First-principles data

At the GGA-PBE level, PbSn₄Si₃ in Pmm2 shows a V/N of 30.4 Å³/atom.
According to BLYP, VCoSe₄ in Cmmm (at a pressure of 5 GPa) has a V/N of 20.2 Å³/atom.